First-principles data

Within PBEsol, tetragonal dinickel boride [#140] is found to have a formation energy of -0.35 eV/atom. When it is measured, the formation enthalpy is -63.8 kJ/mol (tetragonal, 298 K).

Within r2SCAN, O in an interstitial position (O_i) in trigonal Ir3Si2 [#164] is found to have a binding energy of one added O atom of -1.98 eV, a volume that one added O atom takes up of 11.0 Å³ and a change of the cell's net moment with one O atom added of 0.00 μB.